Computed values

the gas-phase dissociative electron attachment e⁻ + GeCl3(dmae) → GeCl2(dmae) + Cl⁻, dmae: 2-dimethylaminoethoxo / B2GP-PLYP-D3(BJ)//ωB97X-D3(BJ) (remark: not checked against measurements) / minimum energy thermochemically required for the reaction at 0 K 0.05 eV
gas-phase dissociative electron attachment e⁻ + NEt3 → CH3CH2N(CH2CH2)CH2CH3 + H⁻, parent molecule: triethylamine / CCSD(T)//ωB97X-D3(BJ) (remark: not checked against measurements) / minimum energy thermochemically required for the reaction at 0 K 3.56 eV
gas-phase dissociative electron attachment e⁻ + Ga(tBu)3 → Ga(tBu)2 + tBu⁻ / B2GP-PLYP-D3(BJ)//ωB97X-D3(BJ) (remark: not checked against measurements) / minimum energy thermochemically required for the reaction at 0 K 2.71 eV
the gas-phase dissociative ionization e⁻ + [InI3]2 → InI3⁺ + InI3 + 2 e⁻ / B2GP-PLYP-D3(BJ)//ωB97X-D3(BJ) (remark: not checked against measurements) / minimum energy thermochemically required for the reaction at 0 K 10.40 eV
gas-phase dissociative electron attachment e⁻ + GeMe2(NH2)2 → GeMe2(NH2)⁻ + NH2 / r2SCAN-D4//ωB97X-D3(BJ) (remark: not checked against measurements) / minimum energy thermochemically required for the reaction at 0 K 2.35 eV
gas-phase electron-impact dissociative ionization e + MoOCl2 → MoOCl⁺ + Cl + 2e / ωB97M-V//ωB97X-D3(BJ) (remark: not checked against measurements) / minimum energy thermochemically required for the reaction at 0 K 12.66 eV
gas-phase ion-pair formation e⁻ + EtPO3H2 → CH2P(O)(OH)2⁻ + CH3⁺ + e⁻, parent molecule: ethylphosphonic acid / ωB97M-V//ωB97X-D3(BJ) (remark: not checked against measurements) / minimum energy thermochemically required for the reaction at 0 K 11.73 eV
electron-attachment-induced cleavage of vapor-phase SbF2Br into neutral SbFBr and the atomic fluorine anion / r2SCAN-D4//ωB97X-D3(BJ) (remark: not checked against measurements) / minimum energy thermochemically required for the reaction at 0 K 1.47 eV
gas-phase ion-pair formation e⁻ + HfCp2(OMe) → HfCp2⁺ + OCH3⁻ + e⁻ / B2GP-PLYP-D3(BJ)//ωB97X-D3(BJ) (remark: not checked against measurements) / minimum energy thermochemically required for the reaction at 0 K 8.94 eV
electron-impact ion-pair formation from gas-phase MoCl6 giving MoCl5⁺ and Cl⁻ / PBE0-D3(BJ)//ωB97X-D3(BJ) (remark: not checked against measurements) / minimum energy thermochemically required for the reaction at 0 K 6.96 eV
the gas-phase dissociative ionization e⁻ + YCl3(AsH3) → YCl2(AsH3)⁺ + Cl + 2 e⁻ / ωB97M-V//ωB97X-D3(BJ) (remark: not checked against measurements) / minimum energy thermochemically required for the reaction at 0 K 11.33 eV
the gas-phase dissociative ionization e⁻ + FeCp(SiH3)(CO)2 → FeCp(SiH3)(CO) + CO⁺ + 2 e⁻ / B2GP-PLYP-D3(BJ)//ωB97X-D3(BJ) (remark: not checked against measurements; the double hybrid and the other functionals disagree; spin-contaminated) / minimum energy thermochemically required for the reaction at 0 K 17.11 eV
electron-impact fragmentation of Co(SiCl3)(CO)2 gas into the positive ion Co(CO)2⁺ and the negative ion SiCl3⁻ / r2SCAN-D4//ωB97X-D3(BJ) (remark: not checked against measurements; a ground state's spin is unsure) / minimum energy thermochemically required for the reaction at 0 K 6.72 eV
gas-phase dissociative ionization e⁻ + AlMe3(SMe2) → AlMe2(SMe2) + CH3⁺ + 2 e⁻ / r2SCAN-D4//ωB97X-D3(BJ) (remark: not checked against measurements) / minimum energy thermochemically required for the reaction at 0 K 13.44 eV
gas-phase electron-impact dissociative ionization TaOCl2 + e⁻ → O⁺ + TaCl2 + 2e⁻ / PBE0-D3(BJ)//ωB97X-D3(BJ) (remark: not checked against measurements; a ground state's spin is unsure) / minimum energy thermochemically required for the reaction at 0 K 21.73 eV
gas-phase electron-impact dissociative ionization CoOI + e⁻ → I⁺ + CoO + 2e⁻ / PBE0-D3(BJ)//ωB97X-D3(BJ) (remark: not checked against measurements; includes a large, rough spin-orbit shift) / minimum energy thermochemically required for the reaction at 0 K 13.29 eV
electron-impact fragmentation of Pb(OH)2 gas into the positive ion Pb(OH)⁺ and the negative ion OH⁻ / ωB97M-V//ωB97X-D3(BJ) (remark: not checked against measurements) / minimum energy thermochemically required for the reaction at 0 K 8.64 eV
gas-phase dissociative ionization e⁻ + MoCp(allyl) → MoCp + allyl⁺ + 2 e⁻ / r2SCAN-D4//ωB97X-D3(BJ) (remark: not checked against measurements; a ground state's spin is unsure) / minimum energy thermochemically required for the reaction at 0 K 11.73 eV
the gas-phase dissociative ionization e⁻ + GeHI3 → GeI3 + H⁺ + 2 e⁻ / ωB97M-V//ωB97X-D3(BJ) (remark: not checked against measurements) / minimum energy thermochemically required for the reaction at 0 K 16.40 eV
gas-phase ion-pair formation e⁻ + AlMe(OEt) → Al(OEt)⁺ + CH3⁻ + e⁻ / B2GP-PLYP-D3(BJ)//ωB97X-D3(BJ) (remark: not checked against measurements) / minimum energy thermochemically required for the reaction at 0 K 9.92 eV
gas-phase electron-impact dissociative ionization AsO + e⁻ → O⁺ + As + 2e⁻ / PBE0-D3(BJ)//ωB97X-D3(BJ) (remark: not checked against measurements) / minimum energy thermochemically required for the reaction at 0 K 18.56 eV
dissociative (e,2e) ionization of gas-phase IrI(CO)3 to CO⁺ and neutral IrI(CO)2 / PBE0-D3(BJ)//ωB97X-D3(BJ) (remark: not checked against measurements) / minimum energy thermochemically required for the reaction at 0 K 15.69 eV
gas-phase dissociative ionization e⁻ + Zr(vinyl)4 → Zr(vinyl)3⁺ (rearranged) + C2H3 + 2 e⁻ / ωB97M-V//ωB97X-D3(BJ) (remark: not checked against measurements) / minimum energy thermochemically required for the reaction at 0 K 8.91 eV
gas-phase electron-impact dissociative ionization PbH + e⁻ → H⁺ + Pb + 2e⁻ / ωB97M-V//ωB97X-D3(BJ) (remark: not checked against measurements; an atom's spin-orbit lowering may be too small) / minimum energy thermochemically required for the reaction at 0 K 15.43 eV
electron-attachment-induced cleavage of vapor-phase GeCl3Br into neutral GeCl3 and the atomic bromine anion / r2SCAN-D4//ωB97X-D3(BJ) (remark: not checked against measurements) / minimum energy thermochemically required for the reaction at 0 K -0.20 eV
gas-phase negative ion formation via e⁻ + CFClBrI → CClBrI⁻ + F / ωB97M-V//ωB97X-D3(BJ) (remark: not checked against measurements) / minimum energy thermochemically required for the reaction at 0 K 2.20 eV
gas-phase dissociative ionization e⁻ + GaCl3(OMe2) → GaCl2(OMe2)⁺ + Cl + 2 e⁻ / B2GP-PLYP-D3(BJ)//ωB97X-D3(BJ) (remark: not checked against measurements) / minimum energy thermochemically required for the reaction at 0 K 10.93 eV
electron-attachment-induced cleavage of vapor-phase VOCl3 into neutral VOCl2 and the atomic chlorine anion / B2GP-PLYP-D3(BJ)//ωB97X-D3(BJ) (remark: not checked against measurements) / minimum energy thermochemically required for the reaction at 0 K 0.31 eV
the gas-phase dissociative electron attachment e⁻ + Mo(MeCp)(CO)2(NO) → Mo(CO)2(NO)⁻ + MeCp / PBE0-D3(BJ)//ωB97X-D3(BJ) (remark: not checked against measurements) / minimum energy thermochemically required for the reaction at 0 K 3.24 eV
gas-phase dissociative ionization e⁻ + GeMe2Br → GeMe2⁺ + Br + 2 e⁻ / ωB97M-V//ωB97X-D3(BJ) (remark: not checked against measurements) / minimum energy thermochemically required for the reaction at 0 K 10.29 eV
gas-phase dissociative ionization e⁻ + TiCpH → TiCp + H⁺ + 2 e⁻ / ωB97M-V//ωB97X-D3(BJ) (remark: not checked against measurements; a ground state's spin is unsure) / minimum energy thermochemically required for the reaction at 0 K 16.71 eV
gas-phase dissociative electron attachment e⁻ + SiCl3(OiPr) → SiCl3⁻ + OiPr / PBE0-D3(BJ)//ωB97X-D3(BJ) (remark: not checked against measurements) / minimum energy thermochemically required for the reaction at 0 K 2.03 eV